{"compound": "lithium magnesium zinc fluoride (Li₂MgZnF₆)", "space_group": "#123", "method": "r2SCAN+D3(BJ)", "density [g/cm³]": 3.050, "mean distance to the nearest neighbour [Å]": 2.090, "lattice constant a [Å]": 3.896, "lattice constant c [Å]": 7.803, "mean distance from the Zn site to its 4 nearest neighbours [Å]": 1.948}
{"compound": "Y4Ni3Pt", "space_group": "P4/mmm", "method": "PBEsol", "density [g/cm³]": 7.906, "mean distance to the nearest neighbour [Å]": 2.909, "lattice constant a [Å]": 4.753, "lattice constant c [Å]": 6.758, "mean distance from the Ni site to its 8 nearest neighbours [Å]": 2.911}
{"compound": "iron tungsten phosphide (FeWP₂)", "space_group": "#187", "method": "r2SCAN", "density [g/cm³]": 9.601, "mean distance to the nearest neighbour [Å]": 2.327, "lattice constant a [Å]": 3.253, "lattice constant c [Å]": 22.78}
{"compound": "indium aluminum antimonide (InAl₃Sb₄)", "space_group": "#69", "method": "PBEsol", "density [g/cm³]": 5.837, "mean distance to the nearest neighbour [Å]": 2.852, "lattice constant a [Å]": 8.014, "lattice constant b [Å]": 8.374, "lattice constant c [Å]": 11.58, "mean distance from the Sb site to its 6 nearest neighbours [Å]": 2.897}
{"compound": "Ta2NbGe2", "space_group": "P4/mbm", "method": "r2SCAN", "density [g/cm³]": 12.02, "mean distance to the nearest neighbour [Å]": 2.621, "lattice constant a [Å]": 6.837, "lattice constant c [Å]": 3.546, "mean distance from the Ta site to its 6 nearest neighbours [Å]": 2.687}
{"compound": "Cs₂La₂OSe₃", "space_group": "#156", "method": "PBEsol", "density [g/cm³]": 5.460, "mean distance to the nearest neighbour [Å]": 2.974, "lattice constant a [Å]": 4.182, "lattice constant c [Å]": 15.99, "mean distance from the O site to its 3 nearest neighbours [Å]": 2.578}
{"compound": "zirconium nickel palladium silicide (ZrNiPdSi₂)", "space_group": "#119", "method": "r2SCAN", "density [g/cm³]": 7.061, "mean distance to the nearest neighbour [Å]": 2.445, "lattice constant a [Å]": 3.826, "lattice constant c [Å]": 10.04, "mean distance from the Pd site to its 4 nearest neighbours [Å]": 2.349}
{"compound": "CoPb8", "space_group": "P-62m", "method": "PBEsol", "density [g/cm³]": 11.55, "mean distance to the nearest neighbour [Å]": 3.039, "lattice constant a [Å]": 8.907, "lattice constant c [Å]": 3.592, "mean distance from the Pb site to its first shell of neighbours [Å]": 3.298}
{"compound": "lead iron fluoride (PbFe₂F₆)", "space_group": "#162", "method": "r2SCAN", "density [g/cm³]": 5.381, "mean distance to the nearest neighbour [Å]": 2.111, "lattice constant a [Å]": 5.313, "lattice constant c [Å]": 5.465, "mean distance from the Fe site to its 6 nearest neighbours [Å]": 2.068}
{"compound": "Ag₂CuPS₄", "space_group": "#42", "method": "HSE06", "density [g/cm³]": 4.460, "mean distance to the nearest neighbour [Å]": 2.221}
{"compound": "CoNi2Pt3Al6", "space_group": "Pm", "method": "r2SCAN", "density [g/cm³]": 9.790, "mean distance to the nearest neighbour [Å]": 2.528, "lattice constant a [Å]": 6.424, "lattice constant b [Å]": 3.150, "lattice constant c [Å]": 8.152, "β of the conventional cell [°]": 108.3}
{"compound": "Cs₃Rb₂AuSbP", "space_group": "#160", "method": "HSE06", "density [g/cm³]": 4.722, "mean distance to the nearest neighbour [Å]": 3.223, "lattice constant a [Å]": 6.249, "lattice constant c [Å]": 28.68, "mean distance from the P site to its first shell of neighbours [Å]": 2.358}